Formula  Symmetry  System  Theory  Remark  Result
Cd3SnTe4  #121  at the lattice parameters of Zn3SnTe4  PET-OMAD-S (machine-learned potential)  without LO-TO splitting  ω_max(Γ) 197 cm^-1
SbZr2  #129  -  r2SCAN+D3(BJ)+SOC  -  volume per atom 22 Å³/atom
AgLaOSe  #129  -  r2SCAN meta-GGA  -  volume per atom 20 Å³/atom
AgCo2Zr2  #71  biaxially strained by -1.5% in the (001) plane  EAM (force field)  doubtful: it relaxed to a cell whose proportions differ from the given one's by over 8%  volume per atom 17 Å³/atom
OSc4  #221  -  r2SCAN meta-GGA  doubtful: the cell is unstable against strain in DFT  second-order elastic constant C11 67.97 GPa; second-order elastic constant C12 87.72 GPa; second-order elastic constant C44 50.54 GPa
SnPtS3Se  Cm  +3% uniaxial strain along [001], other dimensions held  r2SCAN+D3(BJ)  -  softest optical mode frequency at q = 0 (negative if unstable) 93.64 cm^-1
BaNa2S4Si  #121  -  DFT (PBEsol)  -  E_f -1.3 eV atom⁻¹
TaV2W3  #38  -  PET-OMAD-S (machine-learned potential)  -  softest optical mode frequency at q = 0 (negative if unstable) 130.0 cm^-1